SOGGA gives a Ti<sub>Cu</sub> center in anti-ReO3 copper(I) nitride (sublattice concentration 1/24) (remark: doubtful) a substitution energy of -0.35 eV.